ordered Cs0.5Rb0.5AgF3 (P4/mmm, no. 123), ordering with P4/mmm symmetry, 67% of pairs unlike by DFT-LDA (remark: doubtful) => ΔE vs. I422 order -1.996 meV atom⁻¹